First-principles data

When W [Im-3m] (in shear on (112) along [-1-11], other stresses relaxed) is calculated with PBEsol, the Cauchy shear stress τ under 1.4% shear deformation is 2.26 GPa, the Cauchy shear stress τ under 3.5% shear deformation is 5.58 GPa, the Cauchy shear stress τ under 7% shear deformation is 10.5 GPa, the Cauchy shear stress τ under 10.5% shear deformation is 14.6 GPa, the Cauchy shear stress τ under 14% shear deformation is 17.3 GPa and the Cauchy shear stress τ under 17.5% shear deformation is 18.3 GPa.
We ran RPBE on an ordered alloy formed by replacing 1 out of every 8 Ga atoms with Mg in AsGa [F-43m, #216] (neutral Ga7MgAs8 cell of symmetry F-43m, in shear on (111) along [11-2], other stresses relaxed) and found that its Cauchy shear stress τ under 35% shear deformation is 3.89 GPa.
We ran PBEsol on cubic Si [Fd-3m, #227] (under a constant hydrostatic pressure of 4 GPa, in shear on (111) along [11-2], other stresses relaxed, stress and strain counted from the hydrostatic state) and found that its Cauchy shear stress τ under 1.4% shear deformation is 0.73 GPa, its Cauchy shear stress τ under 3.5% shear deformation is 1.77 GPa, its Cauchy shear stress τ under 7% shear deformation is 3.23 GPa, its Cauchy shear stress τ under 10.5% shear deformation is 4.31 GPa, its Cauchy shear stress τ under 14% shear deformation is 5.04 GPa and its Cauchy shear stress τ under 17.5% shear deformation is 5.59 GPa.
When an ordered alloy with Al on 1 of 8 Ga sites in GaN [P63mc] (wurtzite structure, neutral Ga7AlN8 cell of symmetry P3m1, in shear on (10-10) along [-12-10], other stresses relaxed) is calculated with PBEsol, the Cauchy shear stress τ under 1.4% shear deformation is 1.52 GPa, the Cauchy shear stress τ under 3.5% shear deformation is 3.79 GPa, the Cauchy shear stress τ under 7% shear deformation is 7.43 GPa, the Cauchy shear stress τ under 10.5% shear deformation is 10.8 GPa, the Cauchy shear stress τ under 14% shear deformation is 13.7 GPa and the Cauchy shear stress τ under 17.5% shear deformation is 16.1 GPa.
We ran RPBE on rhombohedral Al2O3 [R-3c, #167] (corundum-type structure, in shear on (0001) along [-1100], other stresses relaxed) (remark: past the first instability in r2SCAN) and found that its Cauchy shear stress τ under 21% shear deformation is 17.4 GPa, its Cauchy shear stress τ under 22.8% shear deformation is 17.0 GPa and its Cauchy shear stress τ under 24.5% shear deformation is 15.5 GPa.
We ran r2SCAN on an ordered alloy formed by replacing 1 out of every 8 Al atoms with Mn in AlN [P63mc, #186] (wurtzite structure, neutral Al7MnN8 cell of symmetry P3m1, in shear on (10-10) along [-12-10], other stresses relaxed) and found that its Cauchy shear stress τ under 21% shear deformation is 14.6 GPa, its Cauchy shear stress τ under 21.9% shear deformation is 14.4 GPa, its Cauchy shear stress τ under 22.8% shear deformation is 13.9 GPa and its Cauchy shear stress τ under 24.5% shear deformation is 11.5 GPa.
We ran RPBE on hexagonal N4Si3 [P63/m, #176] (β-Si3N4-type structure, in shear on (01-10) along [0001], other stresses relaxed) and found that its Cauchy shear stress τ under 21% shear deformation is 18.2 GPa, its Cauchy shear stress τ under 22.5% shear deformation is 18.9 GPa, its Cauchy shear stress τ under 23.5% shear deformation is 19.0 GPa, its Cauchy shear stress τ under 24% shear deformation is 18.9 GPa and its Cauchy shear stress τ under 24.5% shear deformation is 18.0 GPa.
We ran PBEsol on WSi2 [I4/mmm] (C11b structure, under a constant hydrostatic tension of 2 GPa, in shear on (110) along [1-11], other stresses relaxed, stress and strain counted from the hydrostatic state) and found that its Cauchy shear stress τ under 21% shear deformation is 27.3 GPa, its Cauchy shear stress τ under 24.5% shear deformation is 27.8 GPa and its Cauchy shear stress τ under 28% shear deformation is 27.0 GPa.
We ran RPBE on RuAl [Pm-3m] (in shear on (001) along [100], other stresses relaxed) (remark: past the first instability in r2SCAN) and found that its Cauchy shear stress τ under 17.5% shear deformation is 17.4 GPa, its Cauchy shear stress τ under 21% shear deformation is 19.1 GPa, its Cauchy shear stress τ under 24.5% shear deformation is 20.3 GPa, its Cauchy shear stress τ under 28% shear deformation is 20.7 GPa, its Cauchy shear stress τ under 29.8% shear deformation is 20.7 GPa and its Cauchy shear stress τ under 31.5% shear deformation is 19.8 GPa.
We ran PBEsol on an ordered alloy formed by replacing 1 out of every 2 Ge atoms with Si in Ge [Fd-3m, #227] (neutral GeSi cell of symmetry F-43m, in shear on (111) along [11-2], other stresses relaxed) and found that its Cauchy shear stress τ under 1.4% shear deformation is 0.68 GPa, its Cauchy shear stress τ under 3.5% shear deformation is 1.63 GPa, its Cauchy shear stress τ under 7% shear deformation is 3.02 GPa, its Cauchy shear stress τ under 10.5% shear deformation is 4.09 GPa, its Cauchy shear stress τ under 14% shear deformation is 4.91 GPa and its Cauchy shear stress τ under 17.5% shear deformation is 5.47 GPa.
When Ga2O3 [C2/m] (β-gallia-type structure, axes b < c < a, β = 104°, in shear on (100) along [00-1], other stresses relaxed) is calculated with RPBE, the Cauchy shear stress τ under 17.9% shear deformation is 11.2 GPa.
When cubic Cu [Fm-3m, #225] (in shear on (001) along [110], other stresses relaxed) is calculated with PBEsol (remark: past the first instability in r2SCAN), the Cauchy shear stress τ under 17.5% shear deformation is 10.3 GPa, the Cauchy shear stress τ under 21% shear deformation is 10.6 GPa, the Cauchy shear stress τ under 24.5% shear deformation is 10.6 GPa and the Cauchy shear stress τ under 28% shear deformation is 10.2 GPa.